First-principles data

transition-state theory on r2SCAN+rVV10 run on isolated Mo adatom on Ag(100) (remark: this method missed its lab check on barriers; the prefactor is assumed, and may be tenfold off) finished: k_ex per path, adatom ↔ surface atom (T = 25 °C) = 17 s⁻¹, k_ex per path, adatom ↔ surface atom (T = 100 °C) = 3100 s⁻¹, k_ex per path, adatom ↔ surface atom (T = 250 °C) = 1.1e+06 s⁻¹, k_ex per path, adatom ↔ surface atom (T = 400 °C) = 3e+07 s⁻¹
PBE0-D3(BJ)//ωB97X-D3(BJ) run on gaseous Si(NSi2H6), name: (disilylamido)silicon (remark: not checked against measurements) finished: vertical ionization potential = 6.82 eV, adiabatic ionization energy = 6.43 eV, vertical first electron affinity = 0.67 eV, adiabatic electron affinity = 0.98 eV, negative-ion vertical detachment energy = 1.25 eV
DD-PBE0 on r2SCAN+rVV10 geometries run on perovskite SrTiO3 with 6 Ba for Sr in 8 formula units, one quasi-random cell, stress-free, space group Cm (remark: not checked against measurements) finished: calculated band gap = 3.72 eV
GGA-PBEsol run on GaInO₄Zn (R3m), Co-for-In substitution, ordered structure, neutral charge state (remark: its small supercell probably lowers the symmetry) finished: Co self-force constant along the softest principal axis = 21.9 eV/Å², intermediate principal value of the onsite force-constant tensor Φ_ii of the cobalt atom = 23.1 eV/Å², Co self-force constant along the stiffest principal axis = 23.3 eV/Å²
PBEsol ΔSCF on r2SCAN+rVV10 geometries run on bare (110) face of RuAl, Cl atom (bonded to Si; one of 2 alike) of intact adsorbed Si2Cl6, adsorbed at a surface density of 1.00 × 10¹⁴ per cm² (remark: its lab check passed, but had no case like this; at best metastable, as a reacted form is lower; a charge-transfer final state, so the main line may lie higher) finished: BE(Cl 2p3/2) relative to the Fermi edge with single-line experimental calibration = 200.40 eV
RPBE//r2SCAN+rVV10 run on clean Si(001)-2×1, with its top three layers of Ge, reaction SiHCl3(g) → SiHCl2* + Cl* (dissociative adsorption; the two halves go to the two atoms of one dimer) at whichever two nearby dimer atoms give the lowest path (bare Ge and bare Ge), 2.36 nm² cell (remark: not checked against measurements) finished: precursor-state adsorption energy before reaction (negative = bound) = 0.19 eV, E(product) − E(separated reactants) = -0.57 eV
r2SCAN+rVV10 run on free-standing ZrO₂ slab (parent phase: polar orthorhombic Pca21, orientation: (001), cation layers: 6), polarization axis c, -1.5% applied biaxial strain, 1 OH⁻ bound to the positively poled surface and as many H⁺ to the negatively poled one per 26 Å² cell (remark: not checked against measurements; sensitive to the arrangement of H; the k-mesh can miss a band edge) finished: bulk-referenced electron affinity (positive polarization face) = 2.34 eV, EA (bulk band edge, negative polar face) = 2.80 eV
r2SCAN+rVV10 run on Ba-doped polar orthorhombic Hf₀.₅Zr₀.₅O₂ (Pca2₁) with Ba on 6.25% of cation sites and charge-compensating vacancies on 3.12% of O sites, (001)-oriented film at +2% biaxial strain, single Hf₁₅Zr₁₅Ba₂O₆₂ special quasirandom structure finished: Z*(Ba), mean = 2.83 e, Z*(Hf), mean = 5.22 e, Z*(Zr), mean = 5.26 e, Z*(O), mean = -2.63 e
r2SCAN+rVV10 run on single Ni atom on freestanding 1T-TiS₂ monolayer with two S vacancies at nearest sites on opposite faces, at the energy maximum along the penetration reaction coordinate finished: atom-to-midplane distance of the sheet = 2.24 angstrom, Bader effective charge of Ni, positive for electron loss = 0.37 e, shortest Ni–S interatomic distance = 2.12 angstrom, shortest Ni–Ti interatomic distance = 2.30 angstrom, deformation energy of the sheet = -0.10 eV
r2SCAN + SOC + Boltzmann transport with a constant mean free path run on Al₂CaGa₂ (I4/mmm), DFT-r2SCAN optimised crystal structure (remark: the same calculation in r2SCAN missed its lab check; the mean Hall coefficient's sign depends on the scattering that is assumed; so anisotropic that a polycrystal's value can lie far from the mean) finished: ordinary Hall effect (OHE) coefficient in a weak a-axis magnetic field at 295 K (negative for electrons) = 1.51 ×10⁻¹⁰ m³/C, low-field ordinary Hall coefficient R_H at 295 K for B ∥ c = -3.36 ×10⁻¹⁰ m³/C, 295 K ordinary Hall coeff. (low field, avg. over directions, − for electrons, + for holes) = -0.115 ×10⁻¹⁰ m³/C
r²SCAN run on Ta (Im3̄m), Ta-site Y at the energy barrier top for 1/2[11̄1] shear on (110) finished: net atomic charge of Y from Bader analysis, site nearest the fault plane = 1.17 e, shortest interatomic distance from Y at the site adjacent to the fault plane (closest site) = 2.929 angstrom, Bader charge on Y in the bulk-like region far from the fault = 1.17 e, Y nearest-neighbour distance far from the fault plane = 2.97 angstrom, relaxation volume far from the fault = 8.4 Å³
optB88-vdW on rev-vdW-DF2 geometries run on pristine (110) facet of W, ordered monolayer of the thiol C4H10S (R-SH → RS* + ½ H2, R = butyl), molecules packed at 4.04 per nm², 2 to a cell (remark: this kind of calculation missed its lab check; such changes were mostly too negative; noisy by about 0.05 eV) finished: WF shift vs. uncoated substrate = -2.13 eV
rev-vdW-DF2 run on conversion of Ta(NH₃)I₂* to Ta(NH₂)(HI)I* on N-terminated ε-TaN(101̄1) (remark: this method puts whole depositions too far uphill) finished: reaction energy with each species adsorbed separately = 1.35 eV
ωB97M-V//ωB97X-D3(BJ) run on gaseous HfCl4(SMe2), name: tetrachloro(dimethyl sulfide)hafnium finished: S 3p character of the orbital vacated on vertical ionization = 68 %, Cl 3p character of the orbital vacated on vertical ionization = 18 %, H 1s character of the orbital vacated on vertical ionization = 8 %, RMS radius of the orbital vacated by vertical ionization = 2.1 angstrom
r2SCAN+rVV10 run on amorphous SiO2 with 4.1 OH per nm², surface O atom (bonded to Si, and to Si of the adsorbate; 0.4 Å below the adsorbate-free surface's top heavy atom) beside the adsorbed product of the step O-H* + SiHCl3 → O-SiHCl2* + HCl, coverage 0.69 per nm² (remark: one small patch, and a learned potential made the glass; the surface is metastable, as it has a lower form; the product may have lower forms) finished: d_O-Si = 1.62 angstrom, O–Si bond length to the adsorbate = 1.60 angstrom
r2SCAN+rVV10//rev-vdW-DF2 run on *CH₃OH → *CH₃O + *H over Mo(111) (remark: the same calculation in rev-vdW-DF2 missed its lab check) finished: transition-state energy relative to the adsorbed reactant = 0.49 eV, transition-state energy relative to the gas-phase reactant = -0.54 eV